{"compound": "amorphous SiO2 with 4.1 OH per nm²", "system": "surface Si atom (bonded to 3 O, and to C of the adsorbate; 3.5 Å below the adsorbate-free surface's top heavy atom) beside reacted AlMe2(OiPr) (split into C4H10AlO (on O) and CH3 (on Si)), coverage 0.69 per nm²", "method": "r2SCAN+rVV10", "remark": "one small patch, and a learned potential made the glass; the surface is metastable, as it has a lower form; other products may be lower", "smallest bond length d(Si–O) [Å]": 1.62, "max. Si-O bond distance [Å]": 1.63, "Si–C bond length to the adsorbate [Å]": 1.85}